First-principles data

(101)-oriented alpha-cristobalite SiO2 with 4.9 Q3 Si-OH surface sites per nm², band of the Hf-N stretch of NH bonded to Hf and N (mixed with the motion of the slab's own bonds; one mode per cell) at the reacting site after the step O-HfCl3* + Me2NNH2 → O-HfCl2(NHNMe2)* + HCl (earlier: HfCl4 binds at O-H and loses Cl as HCl), 1.6 nm² cell
functional: r2SCAN+rVV10
remark: such values missed their lab check in r2SCAN+rVV10; the product may have lower forms; less sure, as it couples to atoms that were held
harmonic frequency: 661 cm^-1
harmonic wavenumber after deuteration (H → D): 599 cm^-1

ferroelectric orthorhombic hafnium dioxide, substitutional C impurity at the O site next to a substitutional Sc impurity at the Hf site, charge +2, at a 3-fold site of O, C1 symmetry, local vibrational mode: the 2nd highest of 2, an asymmetric O-C-O stretch
functional: HSE06 at r2SCAN's lattice
remark: its lab check passed, but had no case like this
harmonic vibrational frequency: 962 cm^-1

β-Si3N4(10-10) covered with NH2 (4.5 nm⁻²) and NH (4.5 nm⁻²), band of the N-H stretch of hydrogen-bonded NH bonded to two Si (one mode per cell) at the reacting site after the step N-H* + SiMe3(NMe2) → N-SiMe3* + HNMe2, 1.3 nm² cell
functional: rev-vdW-DF2
remark: such values missed their lab check in r2SCAN+rVV10; the product may have lower forms
harmonic frequency: 3233 cm^-1

Ru(0001), with a quarter layer of O in hcp hollows (2×2), band of the antisymmetric Ru-C stretch of CH bonded to two C and Ru (the lower in wavenumber of 2 such; 3 modes per cell) at the reacting site after the step RuCp2 → C10H9Ru* + H* (RuCp2 dissociates at a C-H bond of a ring), 1.0 nm² cell
functional: r2SCAN+rVV10
remark: such values missed their lab check in r2SCAN+rVV10; the product may have lower forms
harmonic freq. (intensity-weighted avg.): 406 cm^-1
harmonic wavenumber after deuteration (H → D): 380 cm^-1